Crystal  Case  Functional  Remark  Result
α-cristobalite SiO2(101) with 4.9 silicon–hydrogen bonds per nm²  recoil ejection of Si from the surface, kick along the outward normal to the Si atom, which has 4 Si-O bonds to the surface and lies 2.36 Å below the highest atom, 1.63 nm² cell at 0 K, one trajectory after a recoil of 30.41 eV, the departing fragment being the kicked atoms with any ligands that hung on them, less any that have broken away  r2SCAN molecular dynamics  -  E_kin,n of the outgoing fragment at 37.11 fs 4.46 eV; E_kin,n of the outgoing fragment at 46.88 fs 2.55 eV; E_kin,n of the outgoing fragment at 60.88 fs 0.89 eV; E_kin,n of the outgoing fragment at 97.14 fs 0.38 eV; E_kin,n of the outgoing fragment at 127.14 fs 0.69 eV
Si(100)-(2×1), with one Cl on each dimer atom  recoil ejection of SiCl from the surface, kick 50° from the outward normal at a random open azimuth to the group SiCl as a whole, which has 3 Si-Si bonds to the surface and whose Si lies 1.94 Å below the highest atom, 1.18 nm² cell at 0 K, one trajectory after a recoil of 8.587 eV, the departing fragment being the kicked atoms with any ligands that hung on them, less any that have broken away  r2SCAN molecular dynamics  may be off, as the trajectory didn't conserve energy well  E_kin,n of the outgoing fragment at 589.18 fs 0.06 eV
amorphous HfO2 with 6.7 OH per nm², then modified (OH replaced by Cl: 0.8 per nm²)  recoil ejection of HfCl from the surface, kick along the outward normal to the group HfCl as a whole, which has 6 Hf-O bonds to the surface and whose Hf lies 2.19 Å below the highest atom, 1.19 nm² cell at 0 K, one trajectory after a recoil of 14.72 eV, the departing fragment being the kicked atoms with any ligands that hung on them, less any that have broken away  r2SCAN molecular dynamics  may be off, as the trajectory didn't conserve energy well; a learned potential made the glass  E_kin,n of the outgoing fragment at 14.8 fs 12.71 eV; E_kin,n of the outgoing fragment at 29.8 fs 9.94 eV; E_kin,n of the outgoing fragment at 47.8 fs 7.54 eV; E_kin,n of the outgoing fragment at 68.8 fs 7.20 eV; E_kin,n of the outgoing fragment at 88.3 fs 5.21 eV; E_kin,n of the outgoing fragment at 116.8 fs 2.77 eV
a-InGaZnO4, initially bare, after adding HF at 3.4 nm⁻²  recoil ejection of InF from the surface, kick along the outward normal to the group InF as a whole, which has 4 In-O bonds to the surface and whose In lies 1.92 Å below the highest atom, 1.16 nm² cell at 0 K, one trajectory after a recoil of 13.99 eV, the departing fragment being the kicked atoms with any ligands that hung on them, less any that have broken away  r2SCAN molecular dynamics  a learned potential made the glass  E_kin,n of the outgoing fragment at 11.8 fs 12.46 eV; E_kin,n of the outgoing fragment at 23.8 fs 10.42 eV; E_kin,n of the outgoing fragment at 37.3 fs 8.56 eV; E_kin,n of the outgoing fragment at 53.8 fs 6.38 eV; E_kin,n of the outgoing fragment at 70.3 fs 4.42 eV; E_kin,n of the outgoing fragment at 92.8 fs 3.01 eV